DFT results

[DFT-r2SCAN] MoSn2 (No. 180): lattice constant a = 5.211 Å, lattice constant c = 7.448 Å, density = 9.481 g/cm³, mean distance to the nearest neighbour = 2.897 Å, mean distance from Mo to its 10 nearest neighbours = 2.964 Å
[DFT-PBEsol] AlGaIn2O6 (No. 8) (remark: doubtful): lattice constant a = 12.17 Å
[DFT-r2SCAN] ilmenite sodium bismuthate(V) (No. 148), cadmium-on-sodium substitution, 1 out of 6: lattice constant a = 5.649 Å, change in volume per atom = 0.605 %
[DFT-PBEsol] Al3In (No. 139): lattice constant a = 4.252 Å, lattice constant c = 8.232 Å
[DFT-PBEsol] CsI6RbSn (No. 216): lattice constant a = 11.50 Å
[DFT-PBEsol] RuTeSe (Pmn21), Bi substituting for Se, 1 in 8: lattice constant a = 3.880 Å, lattice constant b = 6.218 Å, lattice constant c = 5.137 Å, mean distance from the doped site to its 4 nearest neighbours = 2.697 Å, change in volume per atom = 2.144 %
[DFT-PBEsol] TiW3Al2C2 (P-3m1), O substituting for C (site 1 of 3), 25% O: lattice constant a = 2.917 Å, lattice constant c = 28.06 Å, mean distance from the doped site to its 6 nearest neighbours = 2.189 Å, change in volume per atom = -1.268 %
[DFT-PBEsol] TaNbO5 (P2/m): lattice constant a = 5.678 Å, lattice constant b = 3.557 Å, lattice constant c = 12.02 Å, density = 4.841 g/cm³, mean distance to the nearest neighbour = 1.851 Å, β of the conventional cell = 90.08 °
[DFT-PBE] Ni7Pt (No. 225): lattice constant a = 7.183 Å
[DFT-PBEsol] NbSSe, two-dimensional structure: lattice constant a = 3.358 Å, lattice constant b = 5.835 Å, mean distance to the nearest neighbour = 2.495 Å, height between the outermost atoms = 3.329 Å, mean distance from Se to its 3 nearest neighbours = 2.595 Å
[DFT-r2SCAN] GeN4Si2 (No. 6): lattice constant a = 7.742 Å, lattice constant b = 2.963 Å, lattice constant c = 7.754 Å
[DFT-PBEsol] In2S3 (indium sulphide) (No. 169), aluminum-on-indium substitution (5-fold site), 1 out of 12: lattice constant a = 6.872 Å, lattice constant c = 18.54 Å, mean distance from the doped site to its 5 nearest neighbours = 2.398 Å, change in volume per atom = -1.512 %
[DFT-PBEsol] BiGaMg4 (No. 166): lattice constant a = 4.659 Å, lattice constant c = 23.70 Å
[DFT-PBEsol] As2In5P3 (No. 119), silicon-on-indium substitution (site 2 of 3), dopant: Si, 10%: lattice constant a = 4.213 Å, lattice constant c = 29.13 Å, mean distance from the doped site to its 4 nearest neighbours = 2.347 Å, change in volume per atom = -2.229 %
[DFT-PBEsol] HfN4Ti2Zr (No. 139): lattice constant a = 4.395 Å, lattice constant c = 8.762 Å, density = 8.270 g/cm³, mean distance to the nearest neighbour = 2.183 Å, shortest distance between two atoms = 2.167 Å
[DFT-PBEsol] Ge4Si3Sn (No. 25): lattice constant a = 4.019 Å, lattice constant b = 8.045 Å, lattice constant c = 5.687 Å